- Ag3ZrBr2Cl6 in C2/m: r2SCAN+rVV10 V_zz(Zr) -2.39 ×10²¹ V/m², η_Q(Zr) 0.94, abs(C_Q) for Zr 10.2 MHz, position of the highest-frequency peak in the zirconium NQR spectrum 2.72 MHz, V_zz(Br) -29.3 ×10²¹ V/m², η_Q(Br) 0.87